Computed values

1. Ru substituting for Al at the coincidence interface of RuAl(110) with N-terminated TiN(111), one antisite atom per 1.64 nm², matched at 13:21 surface cells, rotated by 11.3°, TiN strained by 1.7% and -1.2%: r²SCAN (remark: not checked against measurements; an idealized interface, with no sites tried inside the TiN; the host has moments that may be an artifact) free-surface segregation energy of an antisite atom from a substitutional site in bulk RuAl to the RuAl fracture surface (negative if bound) -0.09 eV